Computed values

Within PET-OMat-S (machine-learned potential), hexagonal CdS (space group #186) (fixed CdSe cell) is found to have a lowest optical phonon at the zone centre (negative if imaginary) of 48.74 cm⁻¹. orthorhombic Ta₂O₅ (space group #65) was studied in PBE, where its lowest optical phonon at the zone centre (negative if imaginary) equals -27.69 cm⁻¹, its mean electronic relative permittivity equals 5.435 and its long-wavelength refractive index (mean over directions) equals 2.331. As measured, Ta2O5 (phase not stated) has an electronic permittivity of 4.84 (from refractive index squared) and a refractive index of 2.24 (single crystal, at 514.5 nm). Within PET-MAD-S 1.6+D3(BJ) (machine-learned potential), rhombohedral InGaSe₂ (space group #160) is found to have a lowest optical phonon at the zone centre (negative if imaginary) of 45.35 cm⁻¹. tetragonal ZnNb₂Se₆ (space group #136) was studied in PET-OMat-S (machine-learned potential), where its lowest optical phonon at the zone centre (negative if imaginary) equals -38.82 cm⁻¹. Within PET-OMAD-S (machine-learned potential), PbSi4C5 (space group P3m1) is found to have a lowest optical phonon at the zone centre (negative if imaginary) of 74.87 cm⁻¹. Within PBEsol, cubic CaMgFeH₆ (space group #216) (under biaxial strain of -1.5% in the (110) plane) is found to have a lowest optical phonon at the zone centre (negative if imaginary) of 178.0 cm⁻¹. rhombohedral PdAu (space group #166) was studied in PBEsol, where its lowest optical phonon at the zone centre (negative if imaginary) equals 85.18 cm⁻¹. Within SevenNet-l3i5 (machine-learned potential), rhombohedral CsPbCl₃ (space group #160) (under biaxial strain of +1% in the (0001) plane) (remark: doubtful) is found to have a lowest optical phonon at the zone centre (negative if imaginary) of 10.02 cm⁻¹. trigonal Cd₂SSe (space group #156) (+0.75% uniaxial deformation along [0001]) was studied in Stillinger-Weber (force field), where its lowest optical phonon at the zone centre (negative if imaginary) equals 84.39 cm⁻¹. Within PET-MAD-S 1.6 (machine-learned potential), tetragonal V₂N (space group #141) is found to have a lowest optical phonon at the zone centre (negative if imaginary) of 181.4 cm⁻¹. Within GFN1-xTB (tight binding), W2Mo2S5Se3 (space group P3m1) (+3.6% biaxial strain in the (0001) plane) (remark: doubtful: it relaxed to a cell whose proportions differ from the given one's by over 8%) is found to have a lowest optical phonon at the zone centre (negative if imaginary) of 13.06 cm⁻¹. Within MACE-MPA-0 (machine-learned potential), hexagonal FeZnO₂ (space group #187) (remark: not the ground state) is found to have a lowest optical phonon at the zone centre (negative if imaginary) of 125.3 cm⁻¹. Within PBEsol, hexagonal RbLiTe₂ (space group #194) (P = 1.5 GPa) is found to have a lowest optical phonon at the zone centre (negative if imaginary) of -37.01 cm⁻¹. Within PBE, a sheet of HfS2 (on the lattice of PtS2) is found to have a lowest optical phonon at the zone centre (negative if imaginary) of 146.3 cm⁻¹. Rb4PF (space group P-6m2) was studied in PET-MAD-S 1.6 (machine-learned potential), where its lowest optical phonon at the zone centre (negative if imaginary) equals -92.95 cm⁻¹. Within PET-MAD-S 1.6 (machine-learned potential), tetragonal Ga₄AlP₅ (space group #119) is found to have a lowest optical phonon at the zone centre (negative if imaginary) of 77.42 cm⁻¹. BaLaAu10 (space group Pmmm) was studied in PET-MAD-S 1.6 (machine-learned potential), where its lowest optical phonon at the zone centre (negative if imaginary) equals 23.53 cm⁻¹. D03 Fe₃Ga was studied in PET-OMat-S (machine-learned potential), where its lowest optical phonon at the zone centre (negative if imaginary) equals 198.2 cm⁻¹. Within PET-OMat-S (machine-learned potential), orthorhombic Cu₂MnSn (space group #40) (remark: not the ground state) is found to have a lowest optical phonon at the zone centre (negative if imaginary) of 63.53 cm⁻¹. Within r2SCAN, trigonal MgCdSe₂ (space group #156) is found to have a lowest optical phonon at the zone centre (negative if imaginary) of 46.13 cm⁻¹, a mean electronic relative permittivity of 5.162 and a long-wavelength refractive index (mean over directions) of 2.272. Within MACE-MPA-0 (machine-learned potential), Ga2B3P5 (space group Imm2) is found to have a lowest optical phonon at the zone centre (negative if imaginary) of 85.38 cm⁻¹. Within PET-MAD-S 1.6+D3(BJ) (machine-learned potential), orthorhombic Y₃In₅N₈ (space group #35) is found to have a lowest optical phonon at the zone centre (negative if imaginary) of 113.0 cm⁻¹. Within r2SCAN, w-BN (space group P63mc) (+1% uniaxial strain along [0001]) is found to have a lowest optical phonon at the zone centre (negative if imaginary) of 485.5 cm⁻¹ and a mean electronic relative permittivity of 4.477. In experiments on unstrained BN (zincblende, F-43m), the electronic permittivity is 4.5. Within r2SCAN, CuAlTi2O6 (space group R3) (-2.25% biaxial strain in the (0001) plane, other dimensions held) is found to have a lowest optical phonon at the zone centre (negative if imaginary) of 108.7 cm⁻¹. orthorhombic HfZrO₄ (space group #65) was studied in PW91, where its lowest optical phonon at the zone centre (negative if imaginary) equals 96.42 cm⁻¹. Within PBEsol, AlB2-type YB₂ (space group #191) (+2.4% biaxial strain parallel to (0001), zero out-of-plane strain) is found to have a lowest optical phonon at the zone centre (negative if imaginary) of 339.2 cm⁻¹. Within PBEsol, CsLaCl4 (space group R-3m) (at 3 GPa) is found to have a lowest optical phonon at the zone centre (negative if imaginary) of 48.05 cm⁻¹. Within SevenNet-0 (machine-learned potential), hexagonal Ti₆GaBSb (space group #174) is found to have a lowest optical phonon at the zone centre (negative if imaginary) of 102.6 cm⁻¹. L10 PtNi (P = 4 GPa) was studied in PBEsol, where its lowest optical phonon at the zone centre (negative if imaginary) equals 200.5 cm⁻¹. Within PBE, tetragonal Pb₃Zr₂O₇ (space group #139) is found to have a lowest optical phonon at the zone centre (negative if imaginary) of -106.9 cm⁻¹. Within SevenNet-l3i5 (machine-learned potential), monoclinic Hf₂Zr₃S₁₀ (space group #12) is found to have a lowest optical phonon at the zone centre (negative if imaginary) of 47.94 cm⁻¹. Within rVV10, an ultrathin sheet of GeS is found to have a lowest optical phonon at the zone centre (negative if imaginary) of 85.80 cm⁻¹.